* reaction MoH2Cp2* → MoHCp2* + H* on Si-terminated tetragonal MoSi2(112) precovered with 3.6 N(CH3)2 per nm², in-plane cell area 1.65 nm²: harmonic transition-state theory on optB88-vdW//rev-vdW-DF2 (remark: the same calculation in rev-vdW-DF2 missed its lab check on clean surfaces' barriers; may be too fast, as any rise to the separated fragments isn't counted) lg(k_fwd/s⁻¹) at 200 °C 4.1, lg(k_fwd/s⁻¹) at 300 °C 5.6, lg(k_fwd/s⁻¹) at 400 °C 6.7
* the reaction AlH2(Cp)* → AlH2* + (Cp)* on Al/Ir-terminated IrAl(110): harmonic transition-state theory on RPBE//rev-vdW-DF2 (remark: a bond is so stretched that an adsorbate may be little more than its pieces; an adsorbate's ring lies on the surface, and has nearly left its metal; the barrier may be far too high, as the path may not begin at the reactant's lowest pose) lg(k_fwd/s⁻¹) at 200 °C -5.0, lg(k_fwd/s⁻¹) at 300 °C -1.9, lg(k_fwd/s⁻¹) at 400 °C 0.2
* the reaction HMe-amd* → Me-amd* + H* on Al/Ru-terminated RuAl(110), HMe-amd: N,N'-dimethylacetamidine, Me-amd: N,N'-dimethylacetamidinate: harmonic transition-state theory on rev-vdW-DF2 (remark: this method missed its lab check on barriers) lg(k_fwd/s⁻¹) at 200 °C 6.6, lg(k_fwd/s⁻¹) at 300 °C 8.0, lg(k_fwd/s⁻¹) at 400 °C 9.0, 300 °C reverse rate constant per site at unit coverages, log10(k/s⁻¹) 2.4, log₁₀ of the surface reaction probability per collision from the gas phase at 300 °C 0.0
* reaction Ni(cyclo[CCHCHCHCH])(CH2CHCH2)* → Ni(CH2CHCH2)* + cyclo[CCHCHCHCH]* on Ni-terminated δ-Ni2Si(100) (axes b < a < c): harmonic transition-state theory on rev-vdW-DF2 (remark: this method missed its lab check on barriers; an adsorbate's ring lies on the surface, and has nearly left its metal) lg(k_fwd/s⁻¹) at 200 °C 7.5, lg(k_fwd/s⁻¹) at 300 °C 8.4, lg(k_fwd/s⁻¹) at 400 °C 9.1
* reaction Ru(C2H5)Cp(CO)2* + O* → Ru(CH3CH)Cp(CO)2* + OH* on Ru(0001) precovered with 5.0 O per nm², in-plane cell area 1.59 nm²: harmonic transition-state theory on optB88-vdW//rev-vdW-DF2 (remark: the same calculation in rev-vdW-DF2 missed its lab check on clean surfaces' barriers; may be too fast, as any rise to the separated fragments isn't counted) log10(kf/s⁻¹) at 200 °C, per site at unit coverages 1.0, log10(kf/s⁻¹) at 300 °C, per site at unit coverages 3.0, log10(kf/s⁻¹) at 400 °C, per site at unit coverages 4.5
* SiCl3F(ads) → SiCl2F(ads) + Cl(ads) on CoSi2(110) with mixed Co/Si termination: harmonic transition-state theory on RPBE//rev-vdW-DF2 (remark: the reactant is unbound in this method, so this means little) lg(k_fwd/s⁻¹) at 200 °C 4.1, lg(k_fwd/s⁻¹) at 300 °C 5.5, lg(k_fwd/s⁻¹) at 400 °C 6.5
* the reaction CH3OH* + I* → CH3O* + HI* on Mo(110) precovered with 5.3 I per nm², 1.12 nm² cell: harmonic transition-state theory on RPBE//rev-vdW-DF2 (remark: the layer rearranges into a higher form than its reference, and a lower one may exist) log10(kf/s⁻¹) at 200 °C, per site at unit coverages -3.3, log10(kf/s⁻¹) at 300 °C, per site at unit coverages -0.5, log10(kf/s⁻¹) at 400 °C, per site at unit coverages 1.4, 300 °C reverse rate constant per site at unit coverages, log10(k/s⁻¹) 6.1
* reaction Ti(CH3)Cl3* + H* → TiCl3* + CH4* on Al-terminated γ-TiAl(110) precovered with 8.8 H per nm², in-plane cell area 1.37 nm²: harmonic transition-state theory on r2SCAN+rVV10//rev-vdW-DF2 (remark: the same calculation in rev-vdW-DF2 missed its lab check on clean surfaces' barriers; the energy of spin polarization is rev-vdW-DF2's; the slab's lower magnetic state isn't used; may be too fast, as any rise to the separated fragments isn't counted) log10(kf/s⁻¹) at 200 °C, per site at unit coverages 4.1, log10(kf/s⁻¹) at 300 °C, per site at unit coverages 5.8, log10(kf/s⁻¹) at 400 °C, per site at unit coverages 7.0
* reaction RhCp(CO)2* → Rh(CO)2* + (Cp)* on Rh(111) precovered with 5.7 CO per nm², in-plane cell area 1.57 nm²: harmonic transition-state theory on r2SCAN+rVV10//rev-vdW-DF2 (remark: the same calculation in rev-vdW-DF2 missed its lab check on clean surfaces' barriers; DFT didn't follow the whole path; the slab's lower magnetic state isn't used; may be too fast, as any rise to the separated fragments isn't counted) lg(k_fwd/s⁻¹) at 200 °C 6.1, lg(k_fwd/s⁻¹) at 300 °C 7.2, lg(k_fwd/s⁻¹) at 400 °C 8.1, common logarithm of the reaction probability per surface collision from the gas phase at 300 °C, layer blocking not included 0.0
* reaction Zr(C2H5)F3* + H* → ZrF3* + C2H6* on Al-terminated D023-ZrAl3(110): harmonic transition-state theory on rev-vdW-DF2 (remark: this method missed its lab check on barriers; the saddle is only one stage's, and another may be higher; DFT didn't follow the whole path) log10(kf/s⁻¹) at 200 °C, per site at unit coverages 4.7, log10(kf/s⁻¹) at 300 °C, per site at unit coverages 6.2, log10(kf/s⁻¹) at 400 °C, per site at unit coverages 7.3, 300 °C reverse rate constant per site at unit coverages, log10(k/s⁻¹) 7.7
* the reaction CH2N(CH2)CH2* → CH2NCH2* + CH2* on Al/Cu-terminated η2-CuAl(001) (axes b < c < a): harmonic transition-state theory on rev-vdW-DF2 (remark: this method missed its lab check on barriers; a much lower path may exist) lg(k_fwd/s⁻¹) at 200 °C -3.3, lg(k_fwd/s⁻¹) at 300 °C -0.4, lg(k_fwd/s⁻¹) at 400 °C 1.6, 300 °C reverse rate constant per site at unit coverages, log10(k/s⁻¹) -6.2
* the reaction NH* + O* → OH* + N* on Ir(100): harmonic transition-state theory on rev-vdW-DF2 (remark: this method missed its lab check on barriers) log10(kf/s⁻¹) at 200 °C, per site at unit coverages 8.6, log10(kf/s⁻¹) at 300 °C, per site at unit coverages 9.3, log10(kf/s⁻¹) at 400 °C, per site at unit coverages 9.8, 300 °C reverse rate constant per site at unit coverages, log10(k/s⁻¹) 11.0
* TaF* → Ta* + F* elementary step on the (10-12) facet of TaSi2 (Si termination, 3.9 Cl/nm² precoverage), in-plane cell area 1.53 nm²: harmonic transition-state theory on RPBE//rev-vdW-DF2 lg(k_fwd/s⁻¹) at 200 °C -1.2, lg(k_fwd/s⁻¹) at 300 °C 1.2, lg(k_fwd/s⁻¹) at 400 °C 2.8
* dissociation of adsorbed Si2Cl6 into 2 SiCl3* on Si-terminated NbSi2(10-12) precovered with 3.3 N(CH3)2 nm⁻², in-plane cell area 1.53 nm²: harmonic transition-state theory on RPBE//rev-vdW-DF2 (remark: an adsorbed state may be short-lived; the surface itself rearranges; the layer rearranges into a higher form than its reference, and a lower one may exist; the search may have missed a lower arrangement of the layer; a lower path, on which other bonds change too, may exist; only an estimate, as no saddle converged; may be too fast, as any rise to the separated fragments isn't counted; the reactant is unbound in this method, so this means little) lg(k_fwd/s⁻¹) at 200 °C -31.0, lg(k_fwd/s⁻¹) at 300 °C -23.7, lg(k_fwd/s⁻¹) at 400 °C -18.5
* AlCl3* → AlCl2* + Cl* on θ-CuAl2(101) (Al/Cu-terminated): harmonic transition-state theory on rev-vdW-DF2 (remark: this method missed its lab check on barriers) lg(k_fwd/s⁻¹) at 200 °C 12.1, lg(k_fwd/s⁻¹) at 300 °C 12.2, lg(k_fwd/s⁻¹) at 400 °C 12.3, 300 °C reverse rate constant per site at unit coverages, log10(k/s⁻¹) 12.1, log₁₀ of the surface reaction probability per collision from the gas phase at 300 °C 0.0
* reaction CH4* → CH3* + H* on Si-terminated IrSi(011) (axes b < a < c) precovered with 8.9 CH3 per nm², in-plane cell area 1.57 nm²: harmonic transition-state theory on rev-vdW-DF2 (remark: this method missed its lab check on clean surfaces' barriers; the layer rearranges into a lower form than its reference; the layer has a lower arrangement that the search missed; counts from the reactant's rearranged layer; the top may be too high, as its layer is in a higher form than the reactant's) lg(k_fwd/s⁻¹) at 200 °C -9.9, lg(k_fwd/s⁻¹) at 300 °C -6.6, lg(k_fwd/s⁻¹) at 400 °C -4.3
* *CH3NCH2 → *CH2NCH2 + *H on Ni2Al3(10-11) (Al-terminated): harmonic transition-state theory on optB88-vdW//rev-vdW-DF2 (remark: the same calculation in rev-vdW-DF2 missed its lab check on barriers) lg(k_fwd/s⁻¹) at 200 °C 6.2, lg(k_fwd/s⁻¹) at 300 °C 7.4, lg(k_fwd/s⁻¹) at 400 °C 8.2, 300 °C reverse rate constant per site at unit coverages, log10(k/s⁻¹) 7.8, log₁₀ of the surface reaction probability per collision from the gas phase at 300 °C 0.0
* reaction Zr(CH3)Cp2* → ZrCp2* + CH3* on Si-terminated ZrSi2(021) (axes c < a < b): harmonic transition-state theory on optB88-vdW//rev-vdW-DF2 (remark: the same calculation in rev-vdW-DF2 missed its lab check on barriers) lg(k_fwd/s⁻¹) at 200 °C 6.9, lg(k_fwd/s⁻¹) at 300 °C 8.0, lg(k_fwd/s⁻¹) at 400 °C 8.7, 300 °C reverse rate constant per site at unit coverages, log10(k/s⁻¹) -2.1
* bond cleavage in SiBr3N(CH3)2* to yield N(CH3)2* and SiBr3* on the Si-terminated HfSi(210) slab (bulk cell with b < c < a): harmonic transition-state theory on rev-vdW-DF2 (remark: this method missed its lab check on barriers; the path may rise further; a lower path, on which other bonds change too, may exist; only an estimate, as no saddle converged) lg(k_fwd/s⁻¹) at 200 °C 6.4, lg(k_fwd/s⁻¹) at 300 °C 7.2, lg(k_fwd/s⁻¹) at 400 °C 7.8, 300 °C reverse rate constant per site at unit coverages, log10(k/s⁻¹) -6.8, log₁₀ of the surface reaction probability per collision from the gas phase at 300 °C -1.3
* Ni–acac bond scission Ni(acac)* → Ni* + acac* on the Ni/Si-terminated (111) surface of NiSi, acac: acetylacetonate: harmonic transition-state theory on rev-vdW-DF2 (remark: this method missed its lab check on barriers; no saddle was found on the path) lg(k_fwd/s⁻¹) at 200 °C 11.6, lg(k_fwd/s⁻¹) at 300 °C 11.9, lg(k_fwd/s⁻¹) at 400 °C 12.2, 300 °C reverse rate constant per site at unit coverages, log10(k/s⁻¹) 9.5
* RuCl2(CO)3* → RuCl(CO)3* + Cl* on Ru/Si-terminated CsCl-type RuSi(110) with 5.1 Cl/nm² preadsorbed, in-plane cell area 0.97 nm²: harmonic transition-state theory on RPBE//rev-vdW-DF2 (remark: the surface itself rearranges; an adsorbed state may be short-lived; the layer rearranges into a higher form than its reference, and a lower one may exist; may be too fast, as any rise to the separated fragments isn't counted; the reactant is unbound in this method, so this means little) lg(k_fwd/s⁻¹) at 200 °C 12.6, lg(k_fwd/s⁻¹) at 300 °C 12.7, lg(k_fwd/s⁻¹) at 400 °C 12.8
* reaction Ti(CH3CH(CH3)O)4* → Ti(CH3CH(CH3)O)3(CH3C(CH3)O)* + H* on Si-terminated C54-TiSi2(111) precovered with 13.2 H per nm², in-plane cell area 1.82 nm²: harmonic transition-state theory on RPBE//rev-vdW-DF2 (remark: the surface itself rearranges; the layer has a lower arrangement that the search missed; the layer rearranges into a higher form than its reference, and a lower one may exist; the search may have missed a lower arrangement of the layer; may include a further rebuilding of the surface; may be too fast, as any rise to the separated fragments isn't counted; the reactant is unbound in this method, so this means little) lg(k_fwd/s⁻¹) at 200 °C -5.5, lg(k_fwd/s⁻¹) at 300 °C -2.2, lg(k_fwd/s⁻¹) at 400 °C 0.2
* *CH3NH2 → *CH2NH2 + *H over Pt(111): harmonic transition-state theory on rev-vdW-DF2 (remark: this method missed its lab check on barriers) lg(k_fwd/s⁻¹) at 200 °C 2.4, lg(k_fwd/s⁻¹) at 300 °C 4.1, lg(k_fwd/s⁻¹) at 400 °C 5.3, 300 °C reverse rate constant per site at unit coverages, log10(k/s⁻¹) 3.2, log₁₀ of the surface reaction probability per collision from the gas phase at 300 °C -0.8
* MoN(PF3)2_ads → MoN(PF3)_ads + PF3_ads on Mo2N(001) (β phase, Mo/N surface termination): harmonic transition-state theory on RPBE//rev-vdW-DF2 (remark: the barrier may be too low, as DFT didn't follow the whole path; an earlier saddle may be higher) lg(k_fwd/s⁻¹) at 200 °C 3.8, lg(k_fwd/s⁻¹) at 300 °C 5.4, lg(k_fwd/s⁻¹) at 400 °C 6.5
* dissociation of adsorbed SiBrI to adsorbed SiBr and I on Sc/Si-terminated ScSi(010) (unit cell with c < a < b): harmonic transition-state theory on optB88-vdW//rev-vdW-DF2 (remark: the same calculation in rev-vdW-DF2 missed its lab check on barriers; no saddle was found on the path; further bonds break past the saddle) lg(k_fwd/s⁻¹) at 200 °C 11.5, lg(k_fwd/s⁻¹) at 300 °C 11.8, lg(k_fwd/s⁻¹) at 400 °C 12.1
* Ta(CH3)3Cl2(ads) → Ta(CH3)2Cl2(ads) + CH3(ads) on Al3Ta(110) (Al termination, H precoverage 17.2 nm⁻²), in-plane cell area 1.4 nm²: harmonic transition-state theory on optB88-vdW//rev-vdW-DF2 (remark: the same calculation in rev-vdW-DF2 missed its lab check on clean surfaces' barriers; the surface itself rearranges; the layer rearranges into a higher form than its reference, and a lower one may exist; the search may have missed a lower arrangement of the layer; may include a further rebuilding of the surface; only an estimate, as no saddle converged; may be too fast, as any rise to the separated fragments isn't counted; DFT didn't follow the whole path) lg(k_fwd/s⁻¹) at 200 °C 2.0, lg(k_fwd/s⁻¹) at 300 °C 3.8, lg(k_fwd/s⁻¹) at 400 °C 5.1